CCSD(T)//ωB97X-D3(BJ) gives the gas-phase dissociative electron attachment e⁻ + SnEtCl2 → SnCl2 + C2H5⁻ (remark: not checked against measurements) a 0 K thermochemical threshold energy of 1.08 eV.
PBE0-D3(BJ)//ωB97X-D3(BJ) gives the dissociative (e,2e) reaction of gas-phase Mo(CF$_3$)Cl$_5$ leading to atomic Cl and rearranged Mo(CF$_3$)Cl$_4$⁺ (remark: not checked against measurements) a 0 K thermochemical threshold energy of 9.72 eV.
r²SCAN-D4//ωB97X-D3(BJ) predicts that the H⁻ + Sn channel in DEA to gaseous SnH (remark: not checked against measurements; an atom's spin-orbit lowering may be too small) has a 0 K thermochemical threshold energy of 1.85 eV.
r²SCAN-D4//ωB97X-D3(BJ) predicts that the gas-phase dissociative ionization e⁻ + GaCl(NEt2) → GaCl⁺ + NEt2 + 2 e⁻ (remark: not checked against measurements) has a 0 K thermochemical threshold energy of 10.67 eV.